Task: estimate the a collision-limit estimate on ωB97M(2)//PBE0-D3(BJ) result for the gas-phase reaction Cr(CO)6 → Cr(CO)5 + CO (remark: not checked against measurements).
Answer: log10(k∞,max/s⁻¹) at 200 °C -1.8, log10(k∞,max/s⁻¹) at 300 °C 1.8 and log10(k∞,max/s⁻¹) at 400 °C 4.3

Q: What does a collision-limit estimate on PBE0-D3(BJ) give for the gas-phase reaction Zn(SiMe3)Cl → ZnCl + SiMe3 (remark: not checked against measurements)?
A: The log10(k∞,max/s⁻¹) at 200 °C is -13.4, the log10(k∞,max/s⁻¹) at 300 °C is -7.9 and the log10(k∞,max/s⁻¹) at 400 °C is -4.0.

Task: estimate the a collision-limit estimate on PBE0-D3(BJ) result for the gas-phase reaction Ni(CO)3(thf) → Ni(CO)2(thf) + CO (thf: tetrahydrofuran) (remark: not checked against measurements).
Answer: log10(k∞,max/s⁻¹) at 200 °C 5.7, log10(k∞,max/s⁻¹) at 300 °C 7.8 and log10(k∞,max/s⁻¹) at 400 °C 9.3

Task: estimate the a collision-limit estimate on PBE0-D3(BJ) result for the gas-phase reaction AlEt3(py) → AlEt3 + pyridine (py: pyridine) (remark: not checked against measurements).
Answer: log10(k∞,max/s⁻¹) at 200 °C 6.0, log10(k∞,max/s⁻¹) at 300 °C 8.2 and log10(k∞,max/s⁻¹) at 400 °C 9.7

Q: What does a collision-limit estimate on CCSD(T)//PBE0-D3(BJ) give for the gas-phase reaction LaCp2(NHtBu) → LaCp2 + NHtBu (remark: not checked against measurements; a large T1 diagnostic)?
A: The log10(k∞,max/s⁻¹) at 200 °C is -22.7, the log10(k∞,max/s⁻¹) at 300 °C is -15.3 and the log10(k∞,max/s⁻¹) at 400 °C is -10.1.

Q: What does a collision-limit estimate on r2SCAN-D4//PBE0-D3(BJ) give for the gas-phase reaction AgCl(CO) → AgCl + CO (remark: not checked against measurements)?
A: The log10(k∞,max/s⁻¹) at 200 °C is 2.4, the log10(k∞,max/s⁻¹) at 300 °C is 5.0 and the log10(k∞,max/s⁻¹) at 400 °C is 6.8.

Q: What does a collision-limit estimate on ωB97M-V//PBE0-D3(BJ) give for the gas-phase reaction Nb(NH2)5 → Nb(NH2)4 + NH2 (remark: not checked against measurements)?
A: The log10(k∞,max/s⁻¹) at 200 °C is -10.8, the log10(k∞,max/s⁻¹) at 300 °C is -5.7 and the log10(k∞,max/s⁻¹) at 400 °C is -2.2.

Task: estimate the a collision-limit estimate on ωB97M(2)//PBE0-D3(BJ) result for the gas-phase reaction InMe2(NHiPr) → InMe2 + NHiPr (remark: not checked against measurements).
Answer: log10(k∞,max/s⁻¹) at 200 °C -13.4, log10(k∞,max/s⁻¹) at 300 °C -7.6 and log10(k∞,max/s⁻¹) at 400 °C -3.4

Task: estimate the a collision-limit estimate on r2SCAN-D4//PBE0-D3(BJ) result for the gas-phase reaction WCl5(SMe) → WCl5 + SMe (remark: not checked against measurements; spin-orbit coupling is treated only roughly).
Answer: log10(k∞,max/s⁻¹) at 200 °C 0.8, log10(k∞,max/s⁻¹) at 300 °C 3.8 and log10(k∞,max/s⁻¹) at 400 °C 5.9

Task: estimate the a collision-limit estimate on r2SCAN-D4//PBE0-D3(BJ) result for the gas-phase reaction V(NtBu)(OEt)3 → V(NtBu)(OEt)2 + OEt (remark: not checked against measurements).
Answer: log10(k∞,max/s⁻¹) at 200 °C -18.3, log10(k∞,max/s⁻¹) at 300 °C -11.3 and log10(k∞,max/s⁻¹) at 400 °C -6.4

Task: estimate the a collision-limit estimate on r2SCAN-D4//PBE0-D3(BJ) result for the gas-phase reaction [AlH2(OiPr)]2 → 2 AlH2(OiPr) (remark: not checked against measurements).
Answer: log10(k∞,max/s⁻¹) at 200 °C -7.8, log10(k∞,max/s⁻¹) at 300 °C -2.8 and log10(k∞,max/s⁻¹) at 400 °C 0.7

Q: What does a collision-limit estimate on PBE0-D3(BJ) give for the gas-phase reaction SnMe3I → SnMe2I + Me (remark: not checked against measurements)?
A: The log10(k∞,max/s⁻¹) at 200 °C is -11.7, the log10(k∞,max/s⁻¹) at 300 °C is -6.4 and the log10(k∞,max/s⁻¹) at 400 °C is -2.7.

Q: What does a collision-limit estimate on CCSD(T)//PBE0-D3(BJ) give for the gas-phase reaction B(NMe2)2(OiPr) → B(NMe2)2 + OiPr (remark: not checked against measurements)?
A: The log10(k∞,max/s⁻¹) at 200 °C is -39.1, the log10(k∞,max/s⁻¹) at 300 °C is -28.7 and the log10(k∞,max/s⁻¹) at 400 °C is -21.4.

Task: estimate the a collision-limit estimate on ωB97M(2)//PBE0-D3(BJ) result for the gas-phase reaction GaEt3(thf) → GaEt3 + THF (thf: tetrahydrofuran) (remark: not checked against measurements).
Answer: log10(k∞,max/s⁻¹) at 200 °C 11.7 and log10(k∞,max/s⁻¹) at 300 °C 12.9

Q: What does a collision-limit estimate on ωB97M-V//PBE0-D3(BJ) give for the gas-phase reaction Co(SiCl3)(CO)4 → Co(CO)4 + SiCl3 (remark: not checked against measurements)?
A: The log10(k∞,max/s⁻¹) at 200 °C is -6.7, the log10(k∞,max/s⁻¹) at 300 °C is -1.9 and the log10(k∞,max/s⁻¹) at 400 °C is 1.5.

Task: estimate the a collision-limit estimate on ωB97M-V//PBE0-D3(BJ) result for the gas-phase reaction [GaHCl2]2 → 2 GaHCl2 (remark: not checked against measurements).
Answer: log10(k∞,max/s⁻¹) at 200 °C 7.6, log10(k∞,max/s⁻¹) at 300 °C 9.5 and log10(k∞,max/s⁻¹) at 400 °C 10.8